Simulation summary

r²SCAN+rVV10 run on triclinic MgGaAlTe₃Se in P1 finished: number of 4s electrons per gallium atom in filled states = 1.1, VBM-referenced center of mass of the occupied Ga 4s partial DOS = -6.72 eV, number of 4p electrons per gallium atom in filled states = 1.9, number of 3p electrons per aluminum atom in filled states = 1.8, number of 5s electrons per tellurium atom in filled states = 1.7, VBM-referenced center of mass of the occupied Te 5s partial DOS = -10.50 eV
r²SCAN run on VCr3Ga2C2 in P3m1 finished: number of 3d electrons per vanadium atom in filled states = 3.9, EF-referenced center of mass of the occupied V 3d partial DOS = -2.69 eV, number of 3d electrons per chromium atom in filled states = 5.1, EF-referenced center of mass of the occupied Cr 3d partial DOS = -2.67 eV, number of 4s electrons per gallium atom in filled states = 1.1, EF-referenced center of mass of the occupied Ga 4s partial DOS = -6.77 eV